We ran rev-vdW-DF2 on the reaction Ru(C6H6)(chd)* → Ru(cyclo[CCHCHCHCHCH])(chd)* + H* on Ru(10-15) precovered with 5.9 O per nm² (1.69 nm² cell, chd: 1,3-cyclohexadiene) (remark: the layer rearranges into a higher form than its reference, and a lower one may exist; the search may have missed a lower arrangement of the layer) and found that its C-H distance in the transition state (breaking bond) is 1.68 Å, its magnitude of the transition state's imaginary frequency (rigid slab) is 703 cm-1, its net Bader charge on the adsorbate in the transition state is -0.19 e and its zero-point correction to the forward barrier is -0.14 eV.
When the dissociation of adsorbed C2H6 into adsorbed C2H5 and H on Si/Ti-terminated C54 TiSi2(131) (a < b < c setting) is calculated with rev-vdW-DF2 (remark: the barrier may be too low, as DFT didn't follow the whole path), the C-H distance in the transition state (breaking bond) is 1.81 Å, the magnitude of the transition state's imaginary frequency (rigid slab) is 115 cm-1, the net Bader charge on the adsorbate in the transition state is -0.70 e and the zero-point correction to the forward barrier is -0.17 eV.
We ran rev-vdW-DF2 on the reaction Rh(C2H4)2(acac)* → Rh(CH3C(O)CHC(CH2)O)(C2H4)2* + H* on Rh(211) precovered with 7.9 NH per nm² (1.78 nm² cell, acac: acetylacetonate) and found that its C-H distance in the transition state (breaking bond) is 1.52 Å, its magnitude of the transition state's imaginary frequency (rigid slab) is 930 cm-1, its net Bader charge on the adsorbate in the transition state is -0.24 e and its zero-point correction to the forward barrier is -0.14 eV.
We ran rev-vdW-DF2 on the reaction Mo(acac)3* → Mo(CH3C(O)CC(CH3)O)(acac)2* + H* on Mo(110) precovered with 24.0 B per nm² (1.75 nm² cell, acac: acetylacetonate) (remark: the search may have missed a lower arrangement of the layer) and found that its C-H distance in the transition state (breaking bond) is 1.57 Å, its magnitude of the transition state's imaginary frequency (rigid slab) is 1315 cm-1, its net Bader charge on the adsorbate in the transition state is -1.22 e and its zero-point correction to the forward barrier is -0.19 eV.
When the Ir(CHD)* → Ir(cyclo-CH2CHCHCHCHCH)* + H* step on Ir(100) (chd: 1,3-cyclohexadiene) is calculated with rev-vdW-DF2, the C-H distance in the transition state (breaking bond) is 1.59 Å, the magnitude of the transition state's imaginary frequency (rigid slab) is 687 cm-1, the net Bader charge on the adsorbate in the transition state is -0.05 e and the zero-point correction to the forward barrier is -0.21 eV.
When CH3CH2CH3* → CH3CH2CH2* + H* on the Al-terminated Ni2Al3(10-11) surface is calculated with rev-vdW-DF2, the C-H distance in the transition state (breaking bond) is 1.49 Å, the magnitude of the transition state's imaginary frequency (rigid slab) is 1268 cm-1, the net Bader charge on the adsorbate in the transition state is -0.75 e and the zero-point correction to the forward barrier is -0.17 eV.
We ran rev-vdW-DF2 on the elementary step cyclo[CCHCH2CHCCHCH2CH]* + O* -> cyclo[CCCH2CHCCHCH2CH]* + OH* on the Pt(111) surface and found that its C-H distance in the transition state (breaking bond) is 1.41 Å, its H-O distance in the transition state (forming bond) is 1.29 Å, its magnitude of the transition state's imaginary frequency (rigid slab) is 1636 cm-1, its net Bader charge on the adsorbate in the transition state is -0.61 e and its zero-point correction to the forward barrier is -0.17 eV.
We ran rev-vdW-DF2 on CH4(ads) → CH3(ads) + H(ads) over CH3-precovered (7.8 per nm²) Al/Ir-terminated IrAl(110) (1.02 nm² cell) (remark: the barrier may be too high, as the path starts above the reactants' lowest state) and found that its C-H distance in the transition state (breaking bond) is 1.49 Å, its magnitude of the transition state's imaginary frequency (rigid slab) is 832 cm-1, its net Bader charge on the adsorbate in the transition state is -0.04 e and its zero-point correction to the forward barrier is -0.06 eV.
We ran rev-vdW-DF2 on the reaction Zr(CH3)2Cp2* → Zr(cyclo[CCHCHCHCH])(CH3)2(Cp)* + H* on Al-terminated D023-ZrAl3(110) and found that its C-H distance in the transition state (breaking bond) is 1.42 Å, its magnitude of the transition state's imaginary frequency (rigid slab) is 961 cm-1, its net Bader charge on the adsorbate in the transition state is -1.19 e and its zero-point correction to the forward barrier is -0.19 eV.
When the reaction Cu(Me-amd)* → Cu(CH3NC(CH3)NCH2)* + H* on Al-terminated θ-CuAl2(001) precovered with 6.8 CH3 per nm² (1.46 nm² cell, Me-amd: N,N'-dimethylacetamidinate) is calculated with rev-vdW-DF2 (remark: the surface itself rearranges; the layer rearranges into a higher form than its reference, and a lower one may exist), the C-H distance in the transition state (breaking bond) is 1.87 Å, the magnitude of the transition state's imaginary frequency (rigid slab) is 725 cm-1, the net Bader charge on the adsorbate in the transition state is -1.58 e and the zero-point correction to the forward barrier is -0.21 eV.
When CH2N(a) → HCN(a) + H(a) on RuAl(110)-Al/Ru is calculated with rev-vdW-DF2, the C-H distance in the transition state (breaking bond) is 1.34 Å, the magnitude of the transition state's imaginary frequency (rigid slab) is 407 cm-1, the net Bader charge on the adsorbate in the transition state is -1.10 e and the zero-point correction to the forward barrier is -0.15 eV.
We ran rev-vdW-DF2 on CH3CCH2(a) → CH2CCH2(a) + H(a) on HfN(100)-Hf/N and found that its C-H distance in the transition state (breaking bond) is 1.62 Å, its magnitude of the transition state's imaginary frequency (rigid slab) is 943 cm-1, its net Bader charge on the adsorbate in the transition state is -1.32 e and its zero-point correction to the forward barrier is -0.16 eV.
When the reaction Ni(Me-amd)2* → Ni(CH3NC(CH3)NCH2)(Me-amd)* + H* on Ni/Si-terminated NiSi(111) precovered with 1.3 Me-amd per nm² (1.54 nm² cell, Me-amd: N,N'-dimethylacetamidinate) is calculated with rev-vdW-DF2, the C-H distance in the transition state (breaking bond) is 1.63 Å, the magnitude of the transition state's imaginary frequency (rigid slab) is 883 cm-1, the net Bader charge on the adsorbate in the transition state is -1.66 e and the zero-point correction to the forward barrier is -0.16 eV.
We ran rev-vdW-DF2 on the reaction Co(tmeda)Cl2* → Co(CH3N(CH2)CH2CH2N(CH3)CH3)Cl2* + H* on Co/Si-terminated CoSi(100) precovered with 5.1 CH3 per nm² (1.56 nm² cell, tmeda: tetramethylethylenediamine) (remark: the barrier may be too low, as DFT didn't follow the whole path) and found that its C-H distance in the transition state (breaking bond) is 1.43 Å, its magnitude of the transition state's imaginary frequency (rigid slab) is 621 cm-1, its net Bader charge on the adsorbate in the transition state is -0.47 e and its zero-point correction to the forward barrier is -0.15 eV.